[rVV10] triclinic ordered PtSe1.2Te0.8 [P-1, No. 2], neutral V(Pt) center (next to 6 Te), periodic cell with 30 atoms: mean density of states in a window of roughly ±0.4 eV centred on E_F = 0.394 states/eV per atom
[rev-vdW-DF2] monoclinic Al6PAs3Sb2 [Pm, No. 6]: calculated maximum bandgap in the neighbourhood of the Fermi energy = 0.844 eV, calculated gap between the highest occupied and lowest unoccupied levels = 0.844 eV